formula & symmetry & theory & result \\
\hline
Mg7Ag & Fm-3m & r²SCAN & nearest neighbours (Mg–Ag) 3.11 Å; nearest neighbours (Mg–Mg) 3.11 Å \\
Ga$_{2}$I$_{6}$TlY & R3, no. 146 & r2SCAN+rVV10 & nearest neighbours (Y–I) 3.01 Å; nearest neighbours (Ga–I) 3.16 Å; nearest neighbours (Tl–I) 3.42 Å \\
Sc$_{3}$Zn$_{4}$Zr & P4/mmm, no. 123 & r²SCAN & nearest neighbours (Sc–Zn) 2.86 Å; nearest neighbours (Zr–Zn) 2.90 Å \\
RbYCuSe3 & P21/m & r2SCAN+rVV10 & nearest neighbours (Cu–Se) 2.41 Å; nearest neighbours (Y–Se) 2.83 Å; nearest neighbours (Rb–Se) 3.41 Å \\
Au$_{2}$Ga$_{4}$Sr$_{3}$ & C2/m, no. 12 & r²SCAN & nearest neighbours (Ga–Ga) 2.55 Å; nearest neighbours (Au–Ga) 2.59 Å; nearest neighbours (Sr–Au) 3.33 Å \\
GaMg$_{2}$Rh$_{4}$Sn & P4/mmm, no. 123 & r²SCAN & nearest neighbours (Mg–Rh) 2.64 Å; nearest neighbours (Rh–Ga) 2.64 Å; nearest neighbours (Rh–Sn) 2.70 Å \\
Sr2Al & I4/mmm & r²SCAN & nearest neighbours (Sr–Al) 3.42 Å \\
AgIn$_{6}$Sn$_{2}$ & C2/m, no. 12 & r²SCAN & nearest neighbours (Ag–In) 2.81 Å; nearest neighbours (Ag–Sn) 2.99 Å; nearest neighbours (In–Sn) 3.11 Å \\